crystal & system & method & remark & In 1s binding energy shift in the initial-state approximation, relative to the In mean in the pristine film [eV] & defect-induced initial-state shift in the In 1s binding energy of the same atom [eV] \\
\hline
a-InGaZnO$_4$ model prepared by cooling at 3 K/ps & In atom (bonded to 4 O; to 5 O without the defect; 3.85 Å from the defect) at an O vacancy (charge +2; the missing O was bonded to 1 In, 1 Ga and 2 Zn; nearest metals Zn at 2.2 Å, In at 2.5 Å, Ga at 2.7 Å, Zn at 3.0 Å and In at 3.5 Å) & r²SCAN & not checked against measurements; a learned potential made the glass; includes a lasting rearrangement of the glass; without the cell's charged background, about 0.2 eV higher per unit of positive charge; with the core hole its sign may differ & -0.01 & 0.13 \\